| Compound | Space group | Method | Remark | Formation energy [eV/atom] |
|---|---|---|---|---|
| ordered Ba0.5Sr0.5LaAg4 | No. 71 | DFT (r2SCAN) | - | -0.28 |
| Ca2ThTe3S | No. 38 | SevenNet-0 (machine-learned potential) | - | -1.62 |
| GaPd2Cu | Fm-3m | DFT-PBEsol | - | -0.49 |
| ordered Mg3Ga0.5Al0.5 | No. 38 | DFT (LDA) | - | -0.02 |
| scandium silicide Sc2Si3 | No. 43 | DFT-PBEsol | - | -0.71 |
| LiGaS2 (lithium thiogallate) | No. 115 | PET-MAD-S 1.6+D3(BJ) (machine-learned potential) | - | -1.26 |
| HfP2 | P4/nmm | DFT-PBEsol | - | -1.01 |
| La-Co-Ga compound LaCoGa3 | No. 107 | hybrid DFT (HSE06) | doubtful: it includes the strain energy of another functional's geometry | -0.40 |
| Mg-Rh-Cu compound MgRhCu2 | No. 123 | DFT-PBEsol | - | -0.16 |
| AgGaSeTe | No. 9 | optB88-vdW | - | -0.32 |
| wurtzite beryllium selenide | - | r2SCAN+D3(BJ) | - | -0.92 |
| Pd-Cu-Sn compound PdCuSn2 | No. 225 | DFT (r2SCAN) | - | 0.02 |